Calculated properties

GeHf2O6 in C222, #21, -1% biaxial strain parallel to (100)
functional: PW91
average electron effective mass: 0.66 m_e

wurtzite SiC
functional: DFT-PBE
low-frequency dielectric constant: 10.6
experiment: SiC (4H, P63mc): static permittivity = 9.7 (300 K)

6H-CdI2 in P3m1, #156
functional: PBE+D3(BJ)
structural energy difference relative to the R3m form: -1.29 meV/atom

Sn3Ge3N8 in R3, +0.8% biaxial strain in the (0001) plane
functional: PBE+D3
computed minimum direct band gap: 0.443 eV